DFT results

Task: estimate the r2SCAN+D3(BJ)-ATM+SOC result for the neutral point defect Sc_Ga in rhombohedral ScPt2Zn2Ga2 [R-3m] (28-atom host supercell).
Answer: density of states within about 0.4 eV of the Fermi level 0.409 states/eV per atom

Task: estimate the DFT (LDA) result for tetragonal WPd3 [I4/mmm].
Answer: density of states within about 0.4 eV of the Fermi level 0.627 states/eV per atom

Task: estimate the DFT-PBEsol result for Y substituting for Ba in Ba4Ca5 [I4/mmm] (1 in 12).
Answer: density of states within about 0.4 eV of the Fermi level 1.556 states/eV per atom

Q: What does r2SCAN+rVV10 give for orthorhombic CrIr3 [Pmmn]?
A: The density of states within about 0.4 eV of the Fermi level is 0.832 states/eV per atom.

Task: estimate the DFT-r2SCAN result for Pt6TeSe5 [R32].
Answer: density of states within about 0.4 eV of the Fermi level 0.545 states/eV per atom

Q: What does DFT-r2SCAN give for Sb substituting for Mo in TaWMoN3 [P3] (1 in 6)?
A: The density of states within about 0.4 eV of the Fermi level is 0.524 states/eV per atom.

Task: estimate the optB86b-vdW result for the point defect Mo_Ti (site 2 of 3) in trigonal Ti3WAl2C2 [P3m1] (1 out of 12).
Answer: density of states within about 0.4 eV of the Fermi level 0.435 states/eV per atom

Task: estimate the r2SCAN-L result for monoclinic Mg3AuZn8 [Cm].
Answer: density of states within about 0.4 eV of the Fermi level 0.234 states/eV per atom

Q: What does r2SCAN+D3(BJ)-ATM+SOC give for the point defect Na_Y in AlB2-type YB2 [P6/mmm] (1 out of 8)?
A: The density of states within about 0.4 eV of the Fermi level is 0.248 states/eV per atom.

Q: What does WC give for hexagonal Pd6HfGe4 [P-6m2]?
A: The density of states within about 0.4 eV of the Fermi level is 0.362 states/eV per atom.

Task: estimate the optPBE-vdW result for the neutral point defect V_Si in monoclinic KEuSiS4 [P2_1/m] (28-atom host supercell).
Answer: density of states within about 0.4 eV of the Fermi level 1.115 states/eV per atom, spin polarisation near the Fermi level 84.99 %, net spin moment of the cell 24.63 μB and largest spin moment on one atom 6.353 μB

Q: What does HSE06+D3(BJ) give for a neutral Sb vacancy (site 2 of 4) in Sb8Te3 [C2/m] (33-atom cell)?
A: The density of states within about 0.4 eV of the Fermi level is 0.240 states/eV per atom.

Task: estimate the DFT-HSE06 result for trigonal Sn5Te7 [P-3m1].
Answer: density of states within about 0.4 eV of the Fermi level 0.443 states/eV per atom

Task: estimate the DFT-r2SCAN result for hexagonal TiMoAlN [P6_3mc].
Answer: density of states within about 0.4 eV of the Fermi level 0.559 states/eV per atom

Q: What does DFT (LDA) give for the point defect Mo_Ti (6-fold site) in cubic Ti2Ni [Fd-3m] (1 out of 16)?
A: The density of states within about 0.4 eV of the Fermi level is 1.450 states/eV per atom.

Task: estimate the DFT-r2SCAN result for the point defect Mg_Pd in orthorhombic TaPd2 [Immm] (1 out of 18).
Answer: density of states within about 0.4 eV of the Fermi level 0.545 states/eV per atom